lanthanum zinc oxide La2ZnO4 (I4/mmm) by DFT (r2SCAN) → density 6.60 g/cc, formation energy ΔEcp relative to the most competing phases 69 meV atom⁻¹, cohesive energy Ec 5.99 eV per atom